Simulation summary

compound & symmetry & system & method & remark & result \\
\hline
cubic boron monoarsenide & F-43m & $\mathrm{H_{i}}$ defect, charge 0, C3v symmetry & r²SCAN & - & bond length H-B (at the defect, 64-site cell, one k-point) 1.208 Å; net spin moment 1 μB \\
a-Si$_3$N$_4$ surface (4.3 NH$_2$ nm⁻², 4.3 NH nm⁻²) & - & band of the Si-N stretch of NH2 bonded to Si (the lower in wavenumber of 2 such; one mode per cell) at the reacting site after the step N-H* + HfCl4 → N-HfCl3* + HCl, 1.2 nm² cell & r2SCAN+rVV10 & not checked against measurements; one small patch, and a learned potential made the glass; the product may have lower forms & infrared intensity (per cell, field normal to the surface) 16 km/mol \\
formation of [B(H$_3$SiO$_4$)$_2$(OH)] and H$_2$O from [B(H$_3$SiO$_4$)(OH)$_2$] and H$_4$SiO$_4$ in aqueous solution & - & ligand, in any protonation state: silicate & DLPNO-CCSD(T)/CBS//B3LYP-D4 plus ωB97M-V/SMD solvation with no outer waters & not checked against measurements, and ωB97M-V/SMD's mean absolute error on binding constants is 9.3 log units & log10 of the equilibrium constant at 25 °C -2.5 \\
pentatitanium trisilicide (Ti$_5$Si$_3$) & P6$_3$/mcm & $\mathrm{C_{i}}$-$\mathrm{V_{Ti}}$ complex, vacancy on the 4d Ti site & r2SCAN + defect scattering theory & not checked against measurements; only the initial slope, as a whole at.% may add far less; only metastable, as the same atoms are lower as a pair & residual resistivity in the dilute limit (averaged over directions) 122 μΩ cm per at.%; residual resistivity in the dilute limit (along a) 143 μΩ cm per at.%; residual resistivity in the dilute limit (along c) 79.7 μΩ cm per at.% \\
AlN(0001) surface with three F atoms per four surface Al atoms & - & surface Al atom (bonded to 3 N; 1.8 Å below the adsorbate-free surface's top heavy atom) beside intact adsorbed EtSH, coverage 1.00 per nm² & PBEsol ΔSCF on r2SCAN+rVV10 geometries & its lab check passed, but had no case like this; the slab has an unscreened polarization field; the slab's own field lowers the top's lines by roughly 0.55 eV against the substrate's; its calibration, in a metal, may not carry over; a bond of the surface opens & core-level Al 2p3/2 binding energy (from the vacuum level of the adsorbate-free surface, calibrated to one measured line) 80.57 eV \\
a single Ta adatom on Cu(100) under 1.5% of biaxial compression & - & - & PBEsol & not checked against measurements; functionals disagree on its spin & hopping diffusion barrier in the easiest direction 0.798 eV; barrier for exchange with a surface atom 0.762 eV \\
overall reaction HfBr$_4$(g) + 2 SiH$_4$(g) = HfSi$_2$(s) + 2 H$_2$(g) + 4 HBr(g) & - & - & optB88-vdW//rev-vdW-DF2 & this method missed its lab check, putting depositions too far uphill & electronic reaction energy 4.00 eV; reaction free energy with each gas at 1 bar (200 °C) 2.25 eV; reaction free energy with each gas at 1 bar (300 °C) 1.91 eV; reaction free energy with each gas at 1 bar (400 °C) 1.58 eV \\
fluorinated m-ZrO$_2$(-111) with 18.0 F/nm² & - & top Zr atom (originally bonded to 6 F; already out on the surface, 6.4 Å from its lattice site) carrying 4 CH3COO (the surface has 4 F fewer), in a rebuilt form of the surface, 1.33 nm² cell & r2SCAN+rVV10 & includes a rearrangement of the surface; the surface has many rebuilt forms, and lower ones may exist; the surface is metastable, as it has a lower form & Bader charge of the Zr atom 2.81 e; total Bader charge of the ligands -2.61 e; outward displacement of the Zr atom -0.36 Å; length of the Zr atom's shortest bond to the surface 2.11 Å; number of the Zr atom's remaining bonds to the surface 2 \\
amorphous InGaZnO$_4$ with a surface OH density of 6.9 nm⁻² & - & band of the O-H stretch of OH bonded to Ga (one mode per cell) at the reacting site before the step O-H* + O-SiMe2(NMe2)* → (O)2SiMe2* + HNMe2 (earlier: SiMe2(NMe2)2 binds at O-H and loses NMe2 as HNMe2), 1.2 nm² cell & rev-vdW-DF2 & not checked against measurements; one small patch, and a learned potential made the glass & infrared intensity (per cell, field normal to the surface) 1.4 km/mol \\
H interstitial near the Ge(001) interface with HfO$_2$ & - & 0.1 Å into the Ge from interface 2, the lower (001) face of Ge against HfO2, bonded to 1 O at charge +1, bonded to 1 O at charge -1 & HSE06 & one site in one model; shallow levels aren't counted; includes a wider rearrangement of the stack; its depth differs with its charge & stable charge across the gap of Ge 1 e \\
the reaction Al(CH3)2Cl* + RuCl4* → Al(CH3)2Cl2* + RuCl3* on Al/Ru-terminated RuAl(110) & - & - & optB88-vdW//rev-vdW-DF2 & this method puts whole depositions too far uphill; a bond is so stretched that an adsorbate may be little more than its pieces & reaction energy (each species adsorbed separately) 0.72 eV \\
monoclinic hafnium(IV) oxide & - & $\mathrm{Ti_{Hf}}$-$\mathrm{Y_{Hf}}$ complex, charge 0, spin 1/2, about C1 symmetry, nucleus: Y with 7 O at 2.15 to 2.46 Å, part of the defect, 4.54 Å from the atom with the most spin & DD-PBE0 on HSE06 geometries & a lower, rearranged state exists; the isotropic part lacks core polarization & isotropic ⁸⁹Y hyperfine coupling a -6.60 MHz; axial ⁸⁹Y hyperfine coupling b (A∥ = a + 2b) -1.53 MHz \\
dissociation of adsorbed CH$_3$OH into adsorbed CH$_2$OH and H on Mo(321) with 1.2 preadsorbed ethylbenzene molecules per nm² & - & 1.67 nm² cell, PhEt: ethylbenzene & optB88-vdW//rev-vdW-DF2 & the same calculation in rev-vdW-DF2 missed its lab check on clean surfaces' barriers; any barrier to entering the layer is left out & energy of the transition state relative to the gas-phase reactant -0.24 eV \\
Ge(111), with one H on each top Ge atom & - & etch step (*Ge)SiHCl2 + H2O(g) → *GeH + SiHCl2(OH)(g) (H2O breaking the last Si-Ge back bond), 1.25 nm² cell & transition-state theory on HSE06-D3(BJ)//r2SCAN+rVV10 & r2SCAN+rVV10 missed its lab check on barriers & log10 of the rate of crossing the barrier in s⁻¹ (from the gas at 1 Torr, per free site, 25 °C) -18.7; log10 of the rate of crossing the barrier in s⁻¹ (from the gas at 1 Torr, per free site, 250 °C) -9.8; log10 of the rate of crossing the barrier in s⁻¹ (from the gas at 1 Torr, per free site, 600 °C) -5.0; log10 of the rate constant of crossing the barrier in s⁻¹ (from the adsorbed state, 25 °C) -12.6; log10 of the rate constant of crossing the barrier in s⁻¹ (from the adsorbed state, 250 °C) -2.8 \\
amorphous In-Ga oxide (In:Ga = 1:5) & - & O atom (bonded to 3 Ga; 3.86 Å from the defect) at interstitial H (charge +1; as a hydroxyl; nearest metals Ga at 2.5 Å, In at 2.6 Å, Ga at 2.6 Å, Ga at 2.7 Å and In at 2.8 Å) & HSE06 on r2SCAN geometries & such values missed their lab check; a learned potential made the glass & quadrupole coupling C_Q of ¹⁷O 6.21 MHz \\
the aqueous cleavage of the Si-O bond of SiH2(GeH3)-OH (a cluster model of SiGe) by water (helped by H3PO4) & - & 3 further explicit waters, etchant at 1 mol/L, associative path & PBE0-D3(BJ)/SMD//B3LYP-D4 & this method missed its lab check & Gibbs energy of the reactant complex relative to the separated reactants (25 °C) 12.7 kJ/mol; Gibbs energy of the intermediate relative to the separated reactants (adduct, 25 °C) 58.6 kJ/mol; Gibbs energy of the product complex relative to the separated reactants (25 °C) 11.7 kJ/mol \\
gaseous Zr(NMe2)3(O2CH) & - & name: tris(dimethylamido)(formato)zirconium & ωB97X-D3(BJ) & - & shortest Zr-N distance (center to ligand) 2.015 Å; longest Zr-N distance (center to ligand) 2.034 Å; shortest Zr-O distance (center to ligand) 2.279 Å; longest Zr-O distance (center to ligand) 2.344 Å; smallest N-Zr-N angle 102 degrees; largest N-Zr-N angle 110 degrees \\
monoclinic ZrO2 & P21/c & interstitial Zr, net spin 1 μB at charge +1 and 0 μB at charge 0 & HSE06 + one-dimensional multiphonon theory & near or past the s-wave limit, so it only shows fast capture; such values missed their lab check badly, and real capture can be far faster & direct multiphonon capture cross-section at 300 K (electron capture at charge +1) 3.3e-13 cm²; direct multiphonon capture cross-section at 150 K (electron capture at charge +1) 6.2e-13 cm²; direct multiphonon capture cross-section at 450 K (electron capture at charge +1) 2.2e-13 cm²; direct multiphonon capture coefficient at 300 K (electron capture at charge +1) 2.2e-06 cm³/s; activation energy of the capture cross-section near 300 K (electron capture at charge +1) -0.02 eV \\
hafnium(IV) carbide (HfC) & Fm-3m & mode I cleavage on (110), with a stepped cut in a cell of 4.64 × 6.56 Å & RPBE on rescaled r2SCAN geometries & not checked against measurements & relaxed work of separation (both faces together, for the lowest structure found in r2SCAN) 4.87 J/m² \\
CCHCHCHC(ads) → CCHCHCC(ads) + H(ads) on Al-terminated D023-ZrAl$_3$(110) & - & - & harmonic transition-state theory on optB88-vdW//rev-vdW-DF2 & the same calculation in rev-vdW-DF2 missed its lab check on barriers & log10 of the forward rate constant in s⁻¹ (200 °C) 3.3; log10 of the forward rate constant in s⁻¹ (300 °C) 5.0; log10 of the forward rate constant in s⁻¹ (400 °C) 6.2; log10 of the backward rate constant in s⁻¹ (300 °C, per site at unit coverages) 5.3 \\
amorphous Ga-Zn mixed oxide with a molar Ga-to-Zn ratio of 5:1 & - & O atom (of a hydroxyl; neighbours Ga at 1.82 Å (which has 4 O), Ga at 1.97 Å (6 O); H at 0.979 Å; 0.98 Å from the defect) at interstitial H (charge +1; as a hydroxyl; nearest metals Ga at 2.3 Å, Ga at 2.4 Å, Ga at 2.5 Å, Ga at 2.5 Å and Ga at 3.1 Å) & r2SCAN with half a core hole & such values missed their lab check; a learned potential made the glass & shift of the onset of the O K-edge absorption (relative to the same atom without the defect) 2.00 eV; shift of the centroid of the O K-edge absorption (relative to the same atom without the defect) 1.33 eV \\
ZrB2 & P6/mmm & Mn on Zr's site, rich limits set by the pure elements or spontaneous vacancies, ignoring other compounds & r²SCAN & not checked against measurements; may not be converged with the cell's size & solution energy (Zr-rich, Mn from bulk Mn) 3.05 eV; solution energy (B-rich, Mn from bulk Mn) -0.15 eV \\
carbon (C) & Fd-3m & $\mathrm{Hf_{C}}$ defect, charge -1, spin 1/2, about D2d symmetry, nucleus: C with 4 C at 1.54 to 1.57 Å, 2.96 Å from the atom with the most spin, mean of 8 alike & r2SCAN on HSE06 geometries & in a test radical the isotropic part was over 25% off the all-electron value & isotropic ¹³C hyperfine coupling a 13.2 MHz; axial ¹³C hyperfine coupling b (A∥ = a + 2b) 0.26 MHz \\
clean hexagonal La$_2$O$_3$(0001) & - & C atom (bonded to 3 F and C; one of 2 alike) of intact adsorbed hexafluoroacetylacetone (enol), coverage 0.83 per nm² & r2SCAN on r2SCAN+rVV10 geometries & - & Bader charge of C (ground state) 1.81 e; range of the initial-state C 1s shifts over the like atoms (highest less lowest) 0.30 eV \\
V_O with added F near the a-La$_2$O$_3$/a-SiO$_2$ interface & - & 3.1 Å into the amorphous La2O3 from interface 1 & r²SCAN & one site in one model; the glass itself may hold the carrier; the same calculation in HSE06 missed its lab check & transition level above valence band of amorphous La2O3 (+1/0) 3.36 eV \\
the gas-phase ligand exchange Rh(CH2CHCH2)3 + TiCl4 → Rh(CH2CHCH2)2Cl + Ti(CH2CHCH2)Cl3 & - & - & transition-state theory with Eckart tunneling on PBE0-D3(BJ)//ωB97X-D3(BJ) & not checked against measurements; part of the path wasn't followed, so the barrier may be higher; a lower saddle may exist & log10 of the rate constant in cm³ molecule⁻¹ s⁻¹ (100 °C, high-pressure limit) -24.1; log10 of the rate constant in cm³ molecule⁻¹ s⁻¹ (200 °C, high-pressure limit) -22.4; log10 of the rate constant in cm³ molecule⁻¹ s⁻¹ (300 °C, high-pressure limit) -21.3; log10 of the rate constant in cm³ molecule⁻¹ s⁻¹ (400 °C, high-pressure limit) -20.4 \\
rutile titanium(IV) oxide & P4$_2$/mnm & $\mathrm{Y_{Ti}}$ defect, net spin 1 μB at charge 0 and 0 μB at charge -1 & DD-r2SCAN & depends on the cell's size; the host itself traps this carrier about as well & transition level above valence band (0/-1) 0.36 eV; transition level below conduction band (0/-1) 3.12 eV \\
(0001)-oriented α-Al$_2$O$_3$ with its surface hydroxylated to 15.3 bridging OH per nm² & - & C atom (in CH3Ga; bonded to 3 H and Ga) of the adsorbed product of the step O-H* + O-GaMe2* → (O)2GaMe* + CH4 (earlier: GaMe3 binds at O-H and loses Me as CH4), coverage 0.73 per nm² & PBEsol ΔSCF on r2SCAN+rVV10 geometries & its lab check passed, but had no case like this; the product may have lower forms & core-level C 1s binding energy (from the vacuum level of the adsorbate-free surface, calibrated to one measured line) 288.56 eV \\
silicon at the coincidence-lattice interface of iridium (111) with the nitrogen-terminated (0001) face of WC-type TaN & - & most stable site, one solute atom per 1.02 nm², matched at 16:13 surface cells, rotated by 13.9°, TaN strained by 2.7% and 2.7% & r²SCAN & an idealized interface, with no sites tried inside the TaN & shortest Si-N distance from the solute 1.77 Å; shortest Si-Ir distance from the solute 2.37 Å; Bader charge of the Si solute 1.91 e; Voronoi volume of the Si solute 14.4 Å³ \\
CuAu-ordered GaAlAs2 & P-4m2 & K on Al's site, an ordered alloy & HSE06 & - & zero phonon line (electron capture at charge -1) 0.86 eV; relaxation energy (electron capture at charge -1) 0.37 eV; mean phonon energy (electron capture at charge -1) 21 meV; lower bound on the Huang Rhys factor (electron capture at charge -1) 17.7; classical barrier to nonradiative capture (electron capture at charge -1) 0.16 eV; emission peak if radiative (electron capture at charge -1) 0.49 eV \\
the aqueous equilibrium [WO(OH)3(H2O)2] + H3PO4 ⇌ [WO(H2PO4)(OH)2(H2O)2] + H2O & - & ligand, in any protonation state: phosphate & ωB97M-V/SMD//B3LYP-D4 with 12 explicit outer waters & not checked against measurements, and ωB97M-V/SMD's mean absolute error on binding constants is 2.5 log units; a structure keeps a stray imaginary mode & log10 of the equilibrium constant at 25 °C 3.4; standard Gibbs energy of reaction at 25 °C -19.2 kJ/mol \\
5-atom In nanocluster on W(110) with O occupying threefold hollows in a (2×1) superstructure at 50% of a monolayer & - & lowest flat-lying form & r2SCAN+rVV10 & the flat form isn't level & shortest In-In distance within the cluster 3.07 Å; shortest distance to a surface O atom 2.28 Å; net Bader charge on the cluster 1.61 e; net Hirshfeld spin moment on the cluster 0.0 μB; adhesion energy against the free cluster frozen in this shape (positive if bound) 8.64 eV \\